First-principles data

Calculations on the gas-phase ion-pair formation e⁻ + MoCl4(OH) → MoCl4⁺ + OH⁻ + e⁻ with B2GP-PLYP-D3(BJ)//ωB97X-D3(BJ) (remark: not checked against measurements) yield a thermochemical threshold E$_{th}$(0 K) of 9.49 eV.